Calculated properties

Crystal  Space group  Case  Theory  Formation energy [eV/atom]  lab value
zinc-blende AlP  F-43m  -  DFT (r2SCAN)  -0.75  formation enthalpy -164.5 kJ/mol (298 K, relative to white phosphorus)
CsPbPuS3  P21/m  -  r²SCAN+rVV10  -1.47  -
Ba<sub>0.75</sub>Ca<sub>0.25</sub>WO<sub>4</sub>  I4<sub>1</sub>/a  random-alloy phase  DFT (r2SCAN)  -2.86  -
hexagonal CuRhBa<sub>2</sub>  P6<sub>3</sub>/mmc  -  r²SCAN+rVV10  -0.17  -